formula	case	theory	remark	quadrupole coupling C_Q of ¹¹⁵In [MHz]	field-gradient asymmetry η
a-InGaZnO4 (low density, 4.75 g/cc)	In atom (bonded to 5 O at 2.09 to 2.16 Å), defect-free, quenched sample 5	DFT-r2SCAN	such values missed their lab check, which had only other elements; a learned potential made the glass	328	0.43